* Cd2ZnS3 in Cm, P dopant on a S site (site 5 of 6), 1 in every 18 substituted: DFT-PBEsol (remark: doubtful) net spin moment of the cell 0.246 μB, largest spin moment on one atom 0.049 μB
* CuAlI4 in I-4, Si dopant on an Al site, 1 in every 5 substituted: AM05 net spin moment of the cell 0.998 μB, largest spin moment on one atom 0.180 μB
* Cs4TeHI in I4mm, neutral Cs monovacancy (next to 2 H), 35-atom simulation cell: DFT (r2SCAN) net spin moment of the cell 1 μB, largest spin moment on one atom 0.174 μB
* tilasite (CaMgAsO4F), Na dopant on a Ca site, 1 in every 4 substituted: r²SCAN+rVV10 net spin moment of the cell 1 μB, largest spin moment on one atom 0.408 μB